compound & case & theory & remark & ¹⁷O quadrupole coupling constant (C_Q) [MHz] \\
\hline
a-InGaZnO$_{4}$ at a low density of 5.24 g/cm³ & O atom (bonded to 3 In; 3.78 Å from the defect) at interstitial H (charge -1; as H on metal; nearest metals Ga at 1.6 Å, In at 2.7 Å, Ga at 2.7 Å, Ga at 2.9 Å and Zn at 2.9 Å) & LAK on r2SCAN geometries & such values missed their lab check; a learned potential made the glass; usually not the lowest form at this charge & 4.82 \\